| Compound | Symmetry | Case | Functional | Remark | Surface energy [J m-2] |
|---|---|---|---|---|---|
| MgNiSi2 | P21/m | (100) surface, no spin | r²SCAN | - | 1.1 |
| Cs2Ag2TiS4 (cesium silver titanium sulfide) | #132 | (001) surface | r²SCAN | may be polar | 0.8 |
| Sc4AsS2 | #63 | (130) surface | r²SCAN | - | 0.9 |
| CdZn2Te3 (cadmium zinc telluride) | #44 | (312) surface | r²SCAN | - | 0.3 |
| NaCaBi2 intermetallic | #123 | (211) surface | r²SCAN | - | 0.4 |
| Ta2Be3 | Cmcm | (101) surface | r²SCAN | - | 3.2 |
| Ta3Ni7 intermetallic | #2 | (101) surface, spin polarization neglected | r²SCAN | - | 2.9 |
| barium metatantalate | #55 | (010) surface, alternative slab cut | r²SCAN | - | 1.4 |
| KPt6TlB2 | P6/mmm | (0001) surface | r2SCAN+rVV10 | - | 1.3 |
| lanthanum titanium oxynitride | #24 | (112) surface | r²SCAN | - | 1.4 |
| Au2Sb3 (gold antimonide) | #166 | (0001) surface | r2SCAN+D4 | - | 0.6 |
| MgGaAlO4 (magnesium gallium aluminum oxide) | #91 | (110) surface | r²SCAN | - | 1.5 |
| Ca2RhZn6 intermetallic | #164 | (0001) surface | r²SCAN | - | 1.0 |
| CaRhBi intermetallic | #62 | (201) surface | r2SCAN+rVV10 | - | 1.0 |
| Ce2FeRu3 intermetallic | #166 | (20-25) surface | r2SCAN+rVV10 | perhaps lowered by a distortion | 1.8 |
| Cd2TeS | #156 | (11-20) surface | r2SCAN+rVV10 | - | 0.3 |